First-principles data

TiTaNi [Fmmm]
functional: HSE06
density of states within about 0.2 eV of the Fermi level: 0.687 states/eV per atom

SrAg2Zn2 [I4/mmm]
functional: PBEsol
lowest optical phonon at the zone centre (negative if imaginary): 49.44 cm⁻¹

CuHg2BSe4 [I-4]
functional: PBEsol
bulk modulus: 69 GPa

famatinite Cu3SbS4 [I-42m]
functional: mBEEF
density of states within about 0.2 eV of the Fermi level: 0.157 states/eV per atom